[PET-MAD-S 1.6+D3(BJ) (machine-learned potential)] LaFAt₂ (R3m), 2D sheet, 2 layers thick: cleavage energy = 0.29 J/m²
[DFT-r2SCAN] Zr2TiPtSi4 (Pm), neutral Zr-on-Ti antisite, 32-atom cell, from the pure elements: formation energy = 0.06 eV
[TM] WPd₃ (I4/mmm), (100) face, thickness t = 7.7 Å: work function = 5.04 eV
[SevenNet-0 (machine-learned potential)] MgAl₂Se₄ (P4̄2m), neutral missing Mg atom (v(Mg)), 28-atom cell, chemical potentials of the pure elements: formation energy = 3.49 eV
[DFT-r2SCAN] Zr₄AuSnC₂ (P6̄m2), neutral C self-interstitial (Cᵢ), 32-site supercell: largest shift of a host atom = 0.230 Å
[DFT-r2SCAN] Sc₂InAlN₄ (Cmmm), neutral antisite Al on the In sublattice (Al(In)), 48-atom cell, chemical potentials of the pure elements: formation energy = -2.35 eV
[CAM-B3LYP] CsTiTe2 (C2/c): calculated widest gap near the Fermi level = 4.868 eV, calculated gap between filled and empty levels = 4.868 eV, largest spin moment on one atom = 1.039 μB
[DFT (LDA)] InAlSe₂ (P1̄), (110) face, thickness t = 14.1 Å: ionization potential = 5.19 eV